hydrogenated amorphous silicon carbonitride (SiCN:H) with 21% H (modelled as Si46N32C26H28), one H2O molecule, at one cell's bottleneck, in a ring of 8 Si, 4 C and 4 N atoms, centred 1.68 Å from the nearest atom of the undisturbed glass, closest contact H to N 1.52 Å
functional: PBE0-D3(BJ) on r²SCAN+rVV10 geometries
remark: not checked against measurements; the glass is a bond-switching model; for the intact gas, which may also react with the glass
percolation barrier for permeation through the glass, measured from the free gas: 0.56 eV
energy barrier for diffusion along the easiest path through the glass (highest point minus lowest-energy site): 1.25 eV

alpha-aluminium oxide, lanthanum–carbon complex (La_Al–C_Al), in its lowest form at each charge
functional: DD-r²SCAN
remark: the supercell may bias an open shell's anisotropy; not checked against measurements
slope of the defect formation energy versus biaxial strain in the (001) plane (tensile positive) for charge state 0: -740 meV/%
lowest slope of formation energy vs. tensile strain among defect orientations, uniaxial stress along [100], charge 0: -368 meV/%
rate of change of the formation energy with uniaxial-stress tensile strain along [100], q = 0, highest value over orientations: -190 meV/%